Task: estimate the r²SCAN result for Te at the Nb position (Te$_{\mathrm{Nb}}$) in fergusonite yttrium niobate (1 in 8).
Answer: net spin moment of the cell 1 μB and largest spin moment on one atom 0.198 μB

Q: What does rev-vdW-DF2 give for the (110) surface of Mg5PdAg4 (space group P4/mmm) (9.2 Å film)?
A: The work function is 4.14 eV.

Q: What does HSE give for neutral Sb on the Te site (Sb$_{\mathrm{Te}}$) (3-fold site) in a sheet of Bi$_{2}$Sb$_{2}$Se$_{3}$Te$_{3}$ (20-atom cell) (remark: doubtful: the cells may differ in a second way, such as a distortion that only some of them made, so their differences needn't come from the stated change)?
A: The calculated widest gap near the Fermi level is 0.477 eV and the calculated gap between filled and empty levels is 0.304 eV.

Q: What does r2SCAN+SOC give for Pd at the Rh position (Pd$_{\mathrm{Rh}}$) in tetragonal BaRhB (space group #129) (1 in 8)?
A: The density of states within about 0.4 eV of the Fermi level is 0.577 states/eV per atom.

Q: What does HISS give for monoclinic Tl$_{2}$ReCl$_{2}$Br$_{4}$(110) surface (space group #12) (11.5 Å film) (remark: not the ground state)?
A: The calculated band gap is 3.13 eV.

Q: What does MS-B86bl give for tetragonal GaSn$_{2}$Sb(110) surface (space group #122) (4.5 Å film)?
A: The calculated band gap is 0.00 eV.

Q: What does GGA-PBEsol give for Ge at the In position (Ge$_{\mathrm{In}}$) in monoclinic indium niobate (1 in 4)?
A: The calculated widest gap near the Fermi level is 2.546 eV and the calculated gap between filled and empty levels is 0.000 eV.

Q: What does r²SCAN give for rhombohedral Sc$_{4}$Ag$_{2}$CuAl (space group #166)?
A: The density of states within about 0.2 eV of the Fermi level is 0.718 states/eV per atom.

Task: estimate the r²SCAN result for a neutral Bi vacancy (V$_{\mathrm{Bi}}$) in tetragonal YAuBi$_{2}$ (space group #123) (32-atom cell).
Answer: mean outward shift of the defect site's first shell of neighbours -0.134 Å and largest shift of a host atom 0.418 Å

Task: estimate the HSE result for tetragonal U$_{2}$MoWN$_{8}$ (space group #139).
Answer: volume 10.7 Å³/atom

Q: What does r²SCAN give for Na at the Pd position (Na$_{\mathrm{Pd}}$) in pyrite-type palladium pernitride (space group #205) (1 in 8) (remark: doubtful)?
A: The change in volume per atom is 4.245 %.

Task: estimate the MACE-MPA-0 (machine-learned potential) result for monoclinic In$_{2}$TaNbO$_{8}$ (space group #5).
Answer: volume 12.6 Å³/atom

Q: What does PBEsol+U give for Cu at the Mg position (Cu$_{\mathrm{Mg}}$) in magnesium aluminum oxide spinel (25% Cu) (remark: doubtful: the cells may differ in a second way, such as a distortion that only some of them made, so their differences needn't come from the stated change)?
A: The calculated widest gap near the Fermi level is 3.178 eV and the calculated gap between filled and empty levels is 1.059 eV.

Task: estimate the HSE result for Se substituting for As (site 3 of 3) in In4Ga4As3Sb5 (space group Pmm2) (1 in 6) (remark: doubtful).
Answer: substitution energy 0.16 eV

Q: What does LDA give for Sn at the S position (Sn$_{\mathrm{S}}$) (site 1 of 2) in 4H-zinc sulphide (space group #186) (1 in 16) (remark: doubtful: it includes the strain energy of another functional's geometry)?
A: The substitution energy is 4.70 eV.

Q: What does LDA give for tetragonal SrCa$_{2}$NSb (space group #123)?
A: The volume is 23.1 Å³/atom.

Q: What does HSEsol give for monoclinic K$_{2}$CdSbH(010) surface (space group #11) (7.2 Å film)?
A: The calculated smallest direct gap is 1.828 eV.

Task: estimate the r2SCAN+SOC result for Si at the C position (Si$_{\mathrm{C}}$) (next to 3 Nb and 2 Ta) in hexagonal TaNbC$_{2}$ (space group #187) (1 in 16) (remark: doubtful).
Answer: density of states within about 0.4 eV of the Fermi level 0.362 states/eV per atom

Task: estimate the HSE result for Sn at the Si position (Sn$_{\mathrm{Si}}$) in tetragonal ZrNi$_{2}$Si$_{2}$ (space group #139) (1 in 10).
Answer: substitution energy 1.88 eV

Task: estimate the OFR2 result for neutral Ta on the Cr site (Ta$_{\mathrm{Cr}}$) in tetragonal Ta$_{4}$MoCr (space group #123) (24-atom cell).
Answer: density of states within about 0.4 eV of the Fermi level 1.043 states/eV per atom

Q: What does HSE give for hexagonal Sc$_{6}$AgTe$_{2}$(10$\bar{1}$0) surface (space group #189) (20.2 Å film) (remark: doubtful: it includes the strain energy of another functional's geometry)?
A: The surface energy is 0.93 J/m2.

Task: estimate the r2SCAN+SOC result for K-site Rb in ordered K0.5Na0.5SrCl3 (space group No. 146) (sublattice concentration 1/4) (remark: doubtful: it includes the strain energy of another functional's geometry).
Answer: substitution energy 0.05 eV

Q: What does LDA give for tetragonal Zr$_{2}$FeSi$_{2}$(100) surface (space group #127) (9.2 Å film)?
A: The density of states within about 0.2 eV of the Fermi level is 0.734 states/eV per atom.

Q: What does PBEsol+SOC give for monoclinic Cu$_{2}$Ru$_{3}$O$_{8}$(100) surface (space group #12) (4.7 Å film)?
A: The work function is 5.25 eV.

Task: estimate the r²SCAN result for Fe at the Ge position (Fe$_{\mathrm{Ge}}$) in monoclinic strontium orthogermanate (Sr$_{2}$GeO$_{4}$) (space group #14) (1 in 4).
Answer: net spin moment of the cell 3.998 μB and largest spin moment on one atom 3.100 μB

Q: What does GGA-PBEsol give for a neutral Mg vacancy (site 1 of 2) in Mg2IrCuO6 (space group R3) (40-atom cell)?
A: The density of states within about 0.4 eV of the Fermi level is 0.593 states/eV per atom.

Task: estimate the GGA-PBEsol result for a (0001) slab of FeCo$_{4}$ (about 8 Å thick ({111} on the underlying cubic axes), with Ni for the outermost Co).
Answer: net magnetic moment 1.61 μB/atom

Q: What does OFR2 give for Cd at the Ga position (Cd$_{\mathrm{Ga}}$) (site 3 of 6) in trigonal Ga$_{6}$TeSe$_{2}$S$_{3}$ (space group #156) (1 in 18) (remark: doubtful: it includes the strain energy of another functional's geometry)?
A: The substitution energy is 0.84 eV.

Task: estimate the r2SCAN+SOC result for Na at the Pd position (Na$_{\mathrm{Pd}}$) in delafossite PdCoO$_{2}$ (space group #166) (1 in 7).
Answer: substitution energy -0.56 eV

Q: What does SCAN+rVV10 give for the (001) surface of wolframite-type GaTaO4 (space group P2/c) (5.0 Å film)?
A: The ionization energy is 7.37 eV.

Task: estimate the r²SCAN result for monoclinic FrGaS$_{2}$(001) surface (space group #15) (10.9 Å film).
Answer: calculated band gap 3.07 eV

Task: estimate the r2SCAN+rVV10 result for Ta substituting for W in WAl3 (space group Pmm2) (1 in 8).
Answer: density of states within about 0.4 eV of the Fermi level 0.320 states/eV per atom